First-principles data

Compound	System	Theory	Remark	Result
CH2CHCH(ads) → CH2CHC(ads) + H(ads) on the Ir(111) surface	-	harmonic transition-state theory on RPBE//rev-vdW-DF2	-	log₁₀ of the forward rate constant k_f (s⁻¹) at 200 °C 10.4; log₁₀ of the forward rate constant k_f (s⁻¹) at 300 °C 10.9; log₁₀ of the forward rate constant k_f (s⁻¹) at 400 °C 11.2; log10 of the site-normalized backward rate constant in s⁻¹ at unit coverages, 300 °C 8.5
Cl-adsorbed bcc W(100), 1 Cl atom per simulation cell	simulation cell covering 161 Å² of surface	LAK + Boltzmann transport	the same calculation in r2SCAN missed its lab check; the bare face reconstructs in this cell	1 − p, with p the Fuchs specularity parameter (0 for specular reflection) 0.484; dρ/d(1/t) per surface in the thick-film limit 11.10 μΩ cm nm; non-specular (diffuse) scattering cross section per defect 19.7 Å²; ρt (defective) − ρt (clean), scaled to an areal defect density of 1 nm⁻² 4.51 μΩ cm nm
single Zr atom on freestanding 1H-TaS2 monolayer with one S vacancy in the top S layer	binding site reached from above the sheet	rev-vdW-DF2	the same calculation in r2SCAN+rVV10 missed its lab check	out-of-plane position relative to the sheet centre plane 2.23 angstrom
a-In–Ga–Zn–O with cation ratio In:Ga:Zn = 1:1:4	Ga atom (bonded to 4 O at 1.82 to 1.93 Å), quenched structure 3, no defects	r²SCAN	such values missed their lab check; a learned potential made the glass	C_Q(⁷¹Ga) 13.0 MHz; electric-field-gradient (EFG) asymmetry η 0.67
the Rh vacancy on Al/Rh-terminated CsCl-type RhAl(110)	ideal cut	PBEsol	the same calculation in r2SCAN missed its lab check on pure metals' adatoms	migration barrier parallel to [001] 2.17 eV; activation energy for diffusion along [001] (formation + migration), stoichiometric crystal at 300 °C 3.16 eV; E_m (⊥ [001]) 2.83 eV; sum of formation and migration energies for diffusion across [001], stoichiometric composition at 300 °C 3.83 eV
hydroxylated α-Al2O3(0001) slab bearing 15.3 bridging OH per square nanometer of surface	band of the bend of OH bonded to two Al and Hf (mixed with the bend of OH bonded to two Al; the 2nd highest in wavenumber of 3 such; 2 modes per cell) at the reacting site after the step O-H* + Hf(OMe)4 → O-Hf(OMe)3* + MeOH, A_cell = 1.4 nm²	r²SCAN+rVV10	such values missed their lab check in r2SCAN+rVV10; the product may have lower forms	intensity-weighted band centre (harmonic) 914 cm⁻¹
β-ZrF4(-111)	ligand transfer F* + SiHCl(CH3)2 → Cl* + SiHF(CH3)2, which hands Cl to a top Zr atom (originally bonded to 6 F), 1.80 nm² cell	rev-vdW-DF2//r²SCAN+rVV10	r2SCAN+rVV10 missed its lab check on barriers; the barrier may be largely the molecule's release from another site	activation energy E_a, referenced to the adsorbed state 0.94 eV; E_TS relative to the separated reactants 0.42 eV; energy barrier of the back reaction from the adsorbed products 0.77 eV; largest cumulative energy rise from any state to a later one on the reaction and desorption pathway 0.94 eV
Mo(NH2)F6* dissociation to Mo(NH2)F5* and F* on the Mo/N termination of β-Mo2N(001)	-	optB88-vdW//rev-vdW-DF2	the same calculation in rev-vdW-DF2 missed its lab check; the program warned about an electronic state	barrier height from the adsorbed reactant to the transition state 0.12 eV
the reaction COH* → CO* + H* on Al-terminated Al3Ta(110)	-	harmonic transition-state theory on optB88-vdW//rev-vdW-DF2	the same calculation in rev-vdW-DF2 missed its lab check on barriers	log₁₀ of the forward rate constant k_f (s⁻¹) at 200 °C 6.0; log₁₀ of the forward rate constant k_f (s⁻¹) at 300 °C 7.3; log₁₀ of the forward rate constant k_f (s⁻¹) at 400 °C 8.2
dissociation of adsorbed BN into adsorbed B and N on Si-terminated NiSi2(111)	-	harmonic transition-state theory on RPBE//rev-vdW-DF2	the surface itself rearranges	log₁₀ of the forward rate constant k_f (s⁻¹) at 200 °C -10.9; log₁₀ of the forward rate constant k_f (s⁻¹) at 300 °C -6.9; log₁₀ of the forward rate constant k_f (s⁻¹) at 400 °C -4.0
gaseous Hf(NH2)(NMe2)2⁻	singlet, anion of: amidobis(dimethylamido)hafnium	ωB97X-D3(BJ)	-	stockholder (Hirshfeld) charge on Hf 0.14 e; Hirshfeld fragment charge of the amide (NH2) ligand -0.36 e; charge per NMe2 ligand (Hirshfeld) -0.39 e
initially bare amorphous HfO2 surface at an adsorbed HBr coverage of 10.0 nm⁻²	removal of one surface atom as H2O(g), A = 1.20 nm² per surface cell	rev-vdW-DF2//r²SCAN+rVV10	not checked against measurements; a rebuilt layer, which a real surface needn't reach; an upper bound; one patch of a glass that a learned potential made	removal energy of the most easily removed site found, with surface species providing any ligands 1.03 eV
monoclinic (P21/c) Hf0.5Zr0.5O2 with Y on 6.25% of the cation sites, Ga on 6.25% of the cation sites and compensating vacancies on 3.12% of the O sites	stress-free, one quasi-random Hf14Zr14Y2Ga2O62 cell	r²SCAN+rVV10	-	angle between the a and c axes of the monoclinic cell (β) 98.9 deg; cell volume per cation 34.76 Å3
gas-phase reaction W(vinyl)Cl5 → WCl5 + vinyl	-	ωB97M-V//PBE0-D3(BJ)	not checked against measurements; spin-orbit coupling is treated only roughly	enthalpy of bond dissociation at 298 K 116.1 kJ mol⁻¹; ΔG_r at 298 K and 1 bar 65 kJ mol⁻¹; ΔG_r at 500 K and 1 bar 30 kJ mol⁻¹; ΔG_r at 700 K and 1 bar -5 kJ mol⁻¹
rutile SnO2	Hg atom occupying a Sn lattice site, charge -2, atom: O with 2 Sn at 1.97 to 1.98 Å and 1 Hg at 2.29 Å, 2.3 Å from the defect	r²SCAN	-	O Bader charge q (ground state) -1.26 e; change in O Bader charge relative to the perfect crystal 0.03 e
gaseous MnCl(CO)4⁺	sextet, cation of: tetracarbonylchloromanganese	ωB97X-D3(BJ)	-	min. Hirshfeld spin on one CO ligand 0.06; highest Hirshfeld spin density on any one CO ligand 0.07
H2O adsorbed on amorphous Si3N4 with 4.3 NH2 and 4.3 NH per nm²	coverage 0.86 per nm², intact	RPA+rSE@PBEsol//r²SCAN+rVV10	not checked against measurements; one small patch, and a learned potential made the glass; the surface is metastable, as it has a lower form	E_ad (negative values indicate attraction to the surface) -0.70 eV
the gas-phase ion-pair formation e⁻ + ZrO → Zr⁺ + O⁻ + e⁻	-	CCSD(T)//ωB97X-D3(BJ)	not checked against measurements; some of this molecule's thresholds have a large triples correction; a ground state's spin is unsure; an atom's spin-orbit lowering may be too small	0 K thermochemical threshold energy 13.07 eV
gas-phase dissociative ionization e⁻ + PMe2(NEt2) → PMe(NEt2)⁺ + CH3 + 2 e⁻	-	PBE0-D3(BJ)//ωB97X-D3(BJ)	not checked against measurements	0 K thermochemical threshold energy 8.96 eV
complex formation equilibrium C3H4N2 + [Ni(H2O)6]²⁺ ⇌ [Ni(C3H4N2)(H2O)5]²⁺ + H2O in aqueous medium	ligand, in any protonation state: pyrazole	PBE0-D3(BJ)/SMD//B3LYP-D4 with no outer waters	the same calculation in ωB97M-V/SMD missed its lab check; the method's mean absolute error on like measurements is 8.8 log units	log K for binding at 25 °C 4.0
free pair of neutral lithium and barium atoms	energetically most favorable electronic state identified	scalar-relativistic r²SCAN	-	HOMO energy at 0.8 Å -3.21 eV; HOMO energy at 0.9 Å -3.34 eV; HOMO energy at 1 Å -3.30 eV; HOMO energy at 1.1 Å -3.24 eV; HOMO energy at 1.2 Å -3.19 eV; HOMO energy at 1.3 Å -3.15 eV
gaseous Mo(NMe2)2⁻	quartet, anion of: bis(dimethylamido)molybdenum	ωB97X-D3(BJ)	-	zero-point vibrational energy 4.399 eV
H-covered 4H-SiC(000-1) with bilayer steps, apart from the reacting sites	reaction H2(g) + Cl* → H* + HCl(g) (exchange with a surface group; the two bonds swap partners) at a surface Si atom at a step's edge, H on an adjacent Si, 2.62 nm² surface cell	HSE06-D3(BJ)//r²SCAN+rVV10	not checked against measurements	E_a (relative to the adsorbed state) 2.56 eV; TS energy vs. separated reactants 2.50 eV; reverse barrier height with respect to the products in their adsorbed state 1.83 eV
a-SiO2 (4.1 OH/nm²)	reaction O-H* + Ru(EtCp)(dmpd) → O-Ru(EtCp)* + Hdmpd (Ru(EtCp)(dmpd) = (2,4-dimethylpentadienyl)(ethylcyclopentadienyl)ruthenium) at a full inhibitor layer of butylphosphonic acid (bound by BuPO3H2 + OH* → PC4H10O3* + H2O; 3.4 per nm²), less one molecule per cell,, slab cell with a surface area of 1.45 nm²	r²SCAN+rVV10	not checked against measurements; an unconfirmed saddle; one patch of a glass that a learned potential made; the slab has a lower form	apparent activation energy relative to the separated reactants 0.87 eV; activation energy E_a referenced to the adsorbed state 1.78 eV; change in transition-state energy due to the inhibitor (inhibited − uninhibited, most favorable site on each) 1.43 eV